Computed values

Q: What does r²SCAN+rVV10 give for rhombohedral potassium niobate (remark: this method missed its lab check; one mode may be slightly unstable)?
A: The calculated band gap is 2.61 eV.